formula	space group	case	method	result
CsMnCl3	Pm-3m	-	r2SCAN+U	calculated band gap 4.6 eV
hexagonal Co6HfScB4	P6/mmm	-	r2SCAN	magnetic moment 0.0 μB/atom
orthorhombic CuY2KS4	Cmcm	-	r2SCAN	formation energy -1.9 eV/atom
rhombohedral PbKF3	R3c	compare: mixture	RPBE	volume in RPBE 22.41 Å³ per atom; formation energy in RPBE -2.464 eV per atom
LiLuSe2	I41/amd	-	HSE06	calculated least direct gap 2.46 eV; density 6.33 g/cm³; energy above competing phases 23 meV/atom
Zr2Rh2PbBi	P-4m2	-	r2SCAN	shear modulus 35 GPa; Young's modulus 96 GPa
tetragonal AlAuTe2	I-42d	-	r2SCAN+rVV10	bulk modulus 59 GPa
orthorhombic IrTiRb2O6	Cmc21	-	r2SCAN	density 6.08 g/cm³; cohesive energy 4.90 eV/atom